Calculations on Hg₂CuBSe₄ [#82] with QSGW with the vertex yield an Eg^dir (QSGW + vertex) of 0.83 eV.